Computed values

Formula; Case; Functional; Remark; ¹⁷O quadrupole coupling constant (C_Q) [MHz]
amorphous InGaZnO₄ with a low mass density of 5.53 g cm⁻³; "O atom (bonded to 1 In and 2 Ga; 2.64 Å from the defect) at an O vacancy holding one H (charge +1; as H on metal; the missing O was bonded to 2 In and 1 Ga; nearest metals Ga at 2.0 Å, In at 2.1 Å, In at 2.7 Å, Ga at 3.0 Å and Zn at 3.3 Å)"; HSE06 on r²SCAN geometries; "such values missed their lab check; a learned potential made the glass"; 5.36